Simulation summary

| formula | space group | system | theory | strain perpendicular to the (001) plane [%] |
|---|---|---|---|---|
| Sc3ZrCu2 | P4/mmm | +1.2% biaxial strain in the (001) plane | r2SCAN | -1.074 |